W atom adsorbed on the Si/W-terminated C11b-WSi2(103) surface, ideal cut by RPBE + transition-state theory with r2SCAN vibrations (remark: the same calculation in r2SCAN missed its lab check on pure metals' adatoms; its lowest form is W on Si's site plus Si adatom; a lower path may exist; may not be converged with the cell's size; this ideal face wouldn't be stable in equilibrium) => log10 of the defect's own diffusion coefficient in cm²/s at 300 °C (across [010]) -15.4, log10 of the surface mass-transport diffusivity δD in cm³/s at 100 °C (across [010], stoichiometric crystal) -50.6, log10 of the surface mass-transport diffusivity δD in cm³/s at 300 °C (across [010], stoichiometric crystal) -35.7, log10 of the surface mass-transport diffusivity δD in cm³/s at 400 °C (across [010], stoichiometric crystal) -31.6